First-principles data

Q: What does PBEsol give for Mg2ZrTiO6 (space group P21/c)?
A: The volume is 10.6 Å³/atom.

Task: estimate the HSEsol result for ordered Tl2S0.5Se0.5 (space group P-1, triclinic).
Answer: volume 30.6 Å³/atom